With HSE, we obtain for the C–Cu complex (C_O–Cu_i) in sapphire (Al2O3) (lowest-energy configuration for each charge state) (remark: the supercell may bias an open shell's anisotropy; not checked against measurements) a dE_f/dε for biaxial strain in the (001) plane, tension positive, q = 0 of -269 meV/%, a strain sensitivity of the defect formation energy under [100] uniaxial tensile stress, signed minimum over orientations (q = 0) of -113 meV/% and a strain derivative of the defect formation energy for uniaxial stress along [100] (tensile strain positive), charge state 0, maximum over defect orientations of -70 meV/%.